{"formula": "clean (110)-oriented molybdenum surface", "case": "one impact of a neutral 35 eV Ar atom, incident along the normal, on a line that passes 0.87 Å from Mo at the top and 0.84 Å from Mo 2.1 Å below the top, slab at 0 K, at the moment of the greatest force on the projectile", "xc": "r2SCAN meta-GGA", "remark": "not checked against measurements; one trajectory, not a mean", "potential energy V (zero for the slab at rest with the projectile far away) [eV]": 19.23}
{"formula": "RuAl", "sg": "Pm-3m", "case": "under a constant hydrostatic tension of 2 GPa, in shear on (110) along [001], other stresses relaxed, stress and strain counted from the hydrostatic state", "xc": "r2SCAN meta-GGA", "remark": "run without spin, though a magnetic state lies lower at the highest stress", "strain normal to the shear plane at 1.4% shear strain [%]": 0.0, "strain normal to the shear plane at 3.5% shear strain [%]": 0.2, "strain normal to the shear plane at 7% shear strain [%]": 0.7, "strain normal to the shear plane at 10.5% shear strain [%]": 1.5, "strain normal to the shear plane at 14% shear strain [%]": 2.5, "strain normal to the shear plane at 17.5% shear strain [%]": 3.7}
{"formula": "Ir", "sg": "Fm-3m", "case": "under (110)[1-10] shear, all other stress components relaxed", "xc": "r2SCAN meta-GGA", "energy increase ΔE relative to the unsheared crystal at 1.4% shear strain [meV/atom]": 1.7, "energy increase ΔE relative to the unsheared crystal at 3.5% shear strain [meV/atom]": 10.5, "energy increase ΔE relative to the unsheared crystal at 7% shear strain [meV/atom]": 41.9, "energy increase ΔE relative to the unsheared crystal at 10.5% shear strain [meV/atom]": 92.9}
{"formula": "the aqueous cleavage of the Si-O bond of Si(OSiH3)2(NH2)-OSiH3 (a cluster model of silicon oxynitride) by HF", "case": "3 further explicit waters, etchant at 1 mol/L, an alternative to the lowest path found, associative path", "xc": "ωB97M-V/SMD//B3LYP-D4", "remark": "this method missed its lab check; the vibrations don't confirm a saddle", "Gibbs free energy of activation ΔG‡ at 25 °C for the greatest climb from the reactants or any previously reached minimum [kJ mol⁻¹]": 46.6}
{"formula": "baddeleyite-type HfO2", "case": "selenium substituting for oxygen, lowest-energy configuration for each charge state", "xc": "DD-r2SCAN", "remark": "not checked against measurements", "Ω_rel for q = +2 with EF at the valence-band maximum [Å3]": 8.5, "relaxation volume ΔV_rel of the +2 charge state, Fermi energy at the conduction band edge [Å3]": 11.0, "slope of defect formation energy vs. (001) biaxial tensile strain, charge state +2, Fermi level at VBM [meV/%]": -268, "strain coefficient of the formation energy for uniaxial stress along [100], tension positive, charge state q = +2, EF = VBM [meV/%]": -27}
{"formula": "single K atom on free-standing graphene with a six-atom vacancy (one ring removed) whose 6 edge atoms are each terminated by one H", "xc": "r2SCAN+rVV10", "remark": "not checked against measurements", "barrier to cross the sheet from its landing position [eV]": 1.89}
{"formula": "hfac* + N2H4* → Hhfac* + NH2NH* on Ru(0001)", "case": "Hhfac: hexafluoroacetylacetone (enol), hfac: hexafluoroacetylacetonate", "xc": "harmonic transition-state theory on rev-vdW-DF2", "remark": "this method missed its lab check on barriers; a lower minimum lies just before the saddle", "log10(kf/s⁻¹) at 200 °C, per site at unit coverages": 9.7, "log10(kf/s⁻¹) at 300 °C, per site at unit coverages": 10.2, "log10(kf/s⁻¹) at 400 °C, per site at unit coverages": 10.5}
{"formula": "clean Si(100) surface with the p(2×2) buckled-dimer reconstruction", "case": "one impact of a neutral 12 eV He atom, incident along the normal, on a line that passes 1.79 Å from Si at the top and 0.84 Å from Si 1.4 Å below the top, slab at 0 K, at the moment of the greatest force on the projectile", "xc": "RPBE on r2SCAN geometries", "remark": "not checked against measurements; one trajectory, not a mean", "potential energy V (zero for the slab at rest with the projectile far away) [eV]": 6.19}
{"formula": "interstitial F at the Σ3 (112)[1-10] symmetric tilt grain boundary in NiAl with the CsCl structure", "case": "one solute per 0.80 nm² of boundary area", "xc": "DFT (PBEsol)", "remark": "not checked against measurements", "segregation energy of the most favorable segregation site, with respect to an interstitial site in bulk NiAl (negative for binding) [eV]": -0.80}
{"formula": "clean TiN(100) surface", "case": "ordered monolayer of the phosphonic acid C12H11O3P (R-PO(OH)2 → RPO3H* + ½ H2, R = biphenyl-4-yl), 3.2 molecules per square nanometre, with 2 in the computational cell", "xc": "r2SCAN+rVV10 on rev-vdW-DF2 geometries", "remark": "this kind of calculation missed its lab check; such changes were mostly too negative", "Φ_coated − Φ_uncoated [eV]": -0.24}
{"formula": "W_2/β-Si3N4(10-10) with surface NH2 and NH densities of 4.5 and 4.5 nm⁻², respectively", "case": "putative global minimum, unreacted with the surface", "xc": "HSE06+D3(BJ)//r2SCAN+rVV10", "remark": "the same calculation in r2SCAN+rVV10 missed its lab check; may include a change of the surface itself; rests on an intact structure that is metastable against reacting with the surface", "energy gain per atom on clustering of isolated adatoms (positive if clustering is favorable) [eV]": 1.88, "E_detach (one atom to an isolated adatom) [eV]": 3.75}
{"formula": "the reaction CH3C(CH2)N* → CH2C(CH2)N* + H* on Ni/Si-terminated NiSi(111)", "xc": "r2SCAN+rVV10//rev-vdW-DF2", "remark": "not checked against measurements; the surface itself rearranges", "energy of reaction with all species adsorbed separately [eV]": -0.58}
{"formula": "the aqueous equilibrium [Fe(OH)3(H2O)3] ⇌ [Fe(OH)4]⁻ + 2 H2O + H⁺", "xc": "r2SCAN-D4/SMD//B3LYP-D4 with no outer waters and a literature proton hydration energy", "remark": "the same calculation in ωB97M-V/SMD missed its lab check; the method's mean absolute error on like measurements is 4.0 log units", "acidity constant pK_a at 25 °C": 2.6}
{"formula": "Ru2Al3", "sg": "I4/mmm", "case": "averaged over orientations, single crystal with fully diffuse surfaces", "xc": "r2SCAN+SOC + a Boltzmann size-effect model", "remark": "not checked against measurements; its bulk resistivity comes from a calculation that missed its lab check", "line resistivity at 295 K (5 nm CD, aspect ratio 1) [micro-ohm cm]": 55.4, "line resistivity at 295 K (10 nm CD, aspect ratio 1) [micro-ohm cm]": 34.0, "line resistivity at 295 K (20 nm CD, aspect ratio 1) [micro-ohm cm]": 23.0, "line resistivity at 295 K (50 nm CD, aspect ratio 1) [micro-ohm cm]": 16.3}
{"formula": "a-InGaZnO4", "case": "O atom (neighbours Ga at 1.85 Å (which has 4 O), Zn at 2.01 Å (4 O), Ga at 2.09 Å (5 O), Zn at 2.21 Å (5 O); 3.75 Å from the defect) at an O vacancy (charge 0; the missing O was bonded to 2 In and 1 Zn; nearest metals In at 1.8 Å, In at 1.8 Å, Zn at 2.9 Å, Zn at 3.4 Å and Ga at 3.6 Å), broadened by 1 eV, energy scale aligned to the experimental peak of ZnO", "xc": "LAK with a full core hole on r2SCAN geometries", "remark": "such values missed their lab check; a learned potential made the glass", "rising-edge energy at 0.25 Mb in the O K-edge absorption spectrum [eV]": 532.02, "O K-edge XAS centroid (528–548 eV) [eV]": 538.66, "position of the 1st of 3 absorption peaks at the O K edge [eV]": 534.4, "energy position of oxygen K-edge XANES peak 2 of 3 [eV]": 538.4, "O K-edge XAS peak energy E_peak (3rd of 3) [eV]": 547.0}
{"formula": "an isolated pair of neutral Na and Sn atoms", "case": "lowest electronic state found, head-on collision, by centre-of-mass energy", "xc": "scalar-relativistic CCSD(T)", "remark": "not checked against measurements", "minimum internuclear distance at a collision energy of 1000 eV [Å]": 0.511, "minimum internuclear distance at a collision energy of 3000 eV [Å]": 0.341}